When BiPu₄Sb₃ (Pm-3m) is calculated with PET-OMat-S (machine-learned potential), the formation energy is -0.61 eV/atom.
When Ta substituting for Sc in ScPt2Zn3 (P6/mmm) (1 in 6) is calculated with r²SCAN, the substitution energy is 2.17 eV.
When a (010)-oriented surface of Cd₄HgS₄Se (Cm) (4.2 Å film) is calculated with SOGGA, the ionization potential is 5.76 eV.
We ran r²SCAN on CaMo₂O₈Pb (I-4) and found that its transverse speed of sound in a polycrystal is 2.450 km/s and its elastic Debye temperature is 338.4 K.